Computed values

DFT-HSE06 predicts that TaV2C2 (R-3m) has a minimum optical phonon frequency ω_min at the Γ point (imaginary modes negative) of 154.7 cm-1.

EAM (force field) predicts that Co2PtNi (I4/mmm) (-3% biaxial strain in the (100) plane) has a minimum optical phonon frequency ω_min at the Γ point (imaginary modes negative) of 157.0 cm-1.

PBE0 predicts that YCrF6 (R-3) (-1.5% biaxial strain in the (0001) plane) has a minimum optical phonon frequency ω_min at the Γ point (imaginary modes negative) of 41.73 cm-1.

DFT-PBEsol gives ScTl2InCl6 (R3) (+1.5% uniaxial strain along [1-100]) a minimum optical phonon frequency ω_min at the Γ point (imaginary modes negative) of 31.52 cm-1, a relative permittivity ε_r (electronic contribution, averaged over directions) of 4.104 and a polarization-averaged long-wavelength refractive index of 2.026.

DFT-PBEsol predicts that monoclinic PbSSeSn (P2/m, #10) (under biaxial strain of -0.8% in the (010) plane) has a minimum optical phonon frequency ω_min at the Γ point (imaginary modes negative) of -39.23 cm-1.

DFT-r2SCAN gives La2AlInO6 (R-3) a minimum optical phonon frequency ω_min at the Γ point (imaginary modes negative) of 46.98 cm-1.

DFT-PBEsol predicts that orthorhombic Cd3Mg2S6Zn (C222, #21) has a minimum optical phonon frequency ω_min at the Γ point (imaginary modes negative) of 57.25 cm-1, a relative permittivity ε_r (electronic contribution, averaged over directions) of 5.428, an average lattice thermal conductivity at 300 K of 8.830 W m⁻¹ K⁻¹, a mean κ_lat of the monoisotopic crystal at T = 300 K of 9.095 W m⁻¹ K⁻¹ and a polarization-averaged long-wavelength refractive index of 2.330.

DFT-r2SCAN predicts that rhombohedral Lu2Ni3Ru (R-3m, #166) (under biaxial strain of -2.4% in the (10-10) plane) has a minimum optical phonon frequency ω_min at the Γ point (imaginary modes negative) of 104.1 cm-1.

DFT-PBEsol predicts that tetragonal SSe2TeZn4 (I-42m, #121) has a minimum optical phonon frequency ω_min at the Γ point (imaginary modes negative) of 66.37 cm-1.

DFT-r2SCAN gives monoclinic HfO4Zn2 (C2/m, #12) (under biaxial strain of +1% in the (010) plane) a minimum optical phonon frequency ω_min at the Γ point (imaginary modes negative) of 85.56 cm-1.

DFT-r2SCAN predicts that tetragonal MoZn8 (I4/mmm, #139) (keeping the MoPd8 lattice) has a minimum optical phonon frequency ω_min at the Γ point (imaginary modes negative) of 69.63 cm-1.

DFT-r2SCAN predicts that orthorhombic CdCu2GeS2Se2 (Fmm2, #42) (under biaxial strain of -2.4% in the (001) plane) has a minimum optical phonon frequency ω_min at the Γ point (imaginary modes negative) of 52.09 cm-1.

PET-MAD-S 1.6 (machine-learned potential) predicts that FeB-type HfSi (Pnma) (+2.25% shear strain between [010] and [100]) has a minimum optical phonon frequency ω_min at the Γ point (imaginary modes negative) of 107.0 cm-1.

DFT-r2SCAN predicts that trigonal HgTe3Zn2 (P3m1, #156) has a minimum optical phonon frequency ω_min at the Γ point (imaginary modes negative) of 24.16 cm-1.

DFT (LDA) predicts that cubic HK3O4Se (P-43m, #215) has a minimum optical phonon frequency ω_min at the Γ point (imaginary modes negative) of 67.95 cm-1, a relative permittivity ε_r (electronic contribution, averaged over directions) of 2.759, a polarization-averaged long-wavelength refractive index of 1.661 and a linear birefringence (e-ray index minus o-ray index) of 0.000.

DFT-HSE06 gives TiRuRhGe (F-43m) (on the lattice of MnRuRhGe) a minimum optical phonon frequency ω_min at the Γ point (imaginary modes negative) of 82.05 cm-1.

DFT-PBEsol predicts that tetragonal Al2GaN3 (I-4m2, #119) has a minimum optical phonon frequency ω_min at the Γ point (imaginary modes negative) of 211.3 cm-1, an average lattice thermal conductivity at 300 K of 121.2 W m⁻¹ K⁻¹, a lattice contribution to the thermal conductivity normal to the c axis at 300 K of 143.5 W m⁻¹ K⁻¹ and a mean κ_lat of the monoisotopic crystal at T = 300 K of 126.8 W m⁻¹ K⁻¹.

DFT-PBEsol predicts that tetragonal AsGa2N (P-4m2, #115) (shear strain of +1.5% between the [110] and [001] directions) has a minimum optical phonon frequency ω_min at the Γ point (imaginary modes negative) of 59.25 cm-1.

DFT-r2SCAN gives tetragonal Ag2MgSe4Si (I-42m, #121) (+1.5% axial strain in the [001] direction) a minimum optical phonon frequency ω_min at the Γ point (imaginary modes negative) of 39.27 cm-1.

DFT-HSE06 gives orthorhombic Li3NbSe2Te2 (Cmm2, #35) a minimum optical phonon frequency ω_min at the Γ point (imaginary modes negative) of 41.09 cm-1.

DFT-r2SCAN gives Bi3O4Cl (P4/mmm) (on the lattice of Bi3O4Br) a minimum optical phonon frequency ω_min at the Γ point (imaginary modes negative) of 51.40 cm-1, a relative permittivity ε_r (electronic contribution, averaged over directions) of 5.539, a polarization-averaged long-wavelength refractive index of 2.353 and a linear birefringence (e-ray index minus o-ray index) of -0.175.

DFT-r2SCAN predicts that tetragonal AgAl3As2Te2 (P-4m2, #115) (under biaxial strain of -0.8% in the (100) plane) has a minimum optical phonon frequency ω_min at the Γ point (imaginary modes negative) of 31.99 cm-1.

DFT-PBEsol gives trigonal Cl6KMgP (P312, #149) (under biaxial strain of +1.2% in the (10-10) plane) a minimum optical phonon frequency ω_min at the Γ point (imaginary modes negative) of 56.46 cm-1, a relative permittivity ε_r (electronic contribution, averaged over directions) of 3.229 and a polarization-averaged long-wavelength refractive index of 1.797.

rev-vdW-DF2 predicts that AsSeBr (P63mc) has a minimum optical phonon frequency ω_min at the Γ point (imaginary modes negative) of 22.21 cm-1, an average lattice thermal conductivity at 300 K of 3.217 W m⁻¹ K⁻¹, a lattice contribution to the thermal conductivity normal to the c axis at 300 K of 4.462 W m⁻¹ K⁻¹ and a mean κ_lat of the monoisotopic crystal at T = 300 K of 3.237 W m⁻¹ K⁻¹.

DFT-r2SCAN predicts that monoclinic Li2Se4SnTh (P2/m, #10) (under biaxial strain of -1% in the (001) plane) has a minimum optical phonon frequency ω_min at the Γ point (imaginary modes negative) of 30.27 cm-1.

PET-OMat-S (machine-learned potential) predicts that trigonal C6Si5W (P3m1, #156) has a minimum optical phonon frequency ω_min at the Γ point (imaginary modes negative) of 74.16 cm-1.

PET-OMAD-S (machine-learned potential) predicts that orthorhombic BiPtTe (Pmn21, #31) (+1.6% axial strain in the [001] direction) has a minimum optical phonon frequency ω_min at the Γ point (imaginary modes negative) of 45.55 cm-1.

HISS predicts that Zr2InAl (P4/mmm) (+0.5% biaxial strain in the (100) plane) has a minimum optical phonon frequency ω_min at the Γ point (imaginary modes negative) of 103.0 cm-1.

MACE-MPA-0 (machine-learned potential) gives hcp Cd (P63/mmc, #194) (-0.75% axial strain in the [11-20] direction) a minimum optical phonon frequency ω_min at the Γ point (imaginary modes negative) of 28.61 cm-1.

DFT-PBEsol gives rhombohedral Ge3N8Si2Sn (R-3m, #166) a minimum optical phonon frequency ω_min at the Γ point (imaginary modes negative) of 116.8 cm-1.

DFT-r2SCAN gives tetragonal Cl4CuNa3 (I-42m, #121) a minimum optical phonon frequency ω_min at the Γ point (imaginary modes negative) of 58.03 cm-1, a relative permittivity ε_r (electronic contribution, averaged over directions) of 2.423 and a polarization-averaged long-wavelength refractive index of 1.557.

DFT-r2SCAN predicts that tetragonal Ga6InZn (P4/mmm, #123) has a minimum optical phonon frequency ω_min at the Γ point (imaginary modes negative) of -57.61 cm-1.